{"compound": "(110)-oriented Rh₅Pd surface", "space_group": "P4/mmm", "system": "film thickness 7.6 Å", "method": "PBEsol", "workfunction [eV]": 5.2}
{"compound": "ScSi₂TaO₈", "space_group": "I4̄m2", "method": "vdW-DF2", "ΔE_f [eV atom⁻¹]": -3.2}
{"compound": "SrReO3", "space_group": "C2/m", "method": "PBEsol", "calculated E_g^dir [eV]": 0.600}
{"compound": "(001)-oriented V₃Mo₃Al surface", "space_group": "P1̄", "system": "film thickness 11.4 Å", "method": "r²SCAN", "workfunction [eV]": 4.4}
{"compound": "Zr₆Co₆Li₂Ni", "space_group": "Immm", "method": "PBEsol", "mean atomic volume [Å³/atom]": 15}
{"compound": "SrPtCuGa₂", "space_group": "P4/nmm", "system": "zinc substitutional on gallium (Zn_{Ga}) (5-fold site), 6.25% Zn doping", "method": "r²SCAN", "density of states within about 0.4 eV of the Fermi energy [states/eV per atom]": 0.434}
{"compound": "Ca3Pd2Ga3Ge", "space_group": "P-62m", "method": "PET-OMAD-S (machine-learned potential)", "mean atomic volume [Å³/atom]": 20}
{"compound": "WMoS₃Te", "space_group": "Cm", "system": "nanosheet, 1L nanosheet", "method": "rev-vdW-DF2", "remark": "doubtful", "E_vac − E_VBM [eV]": 6.1}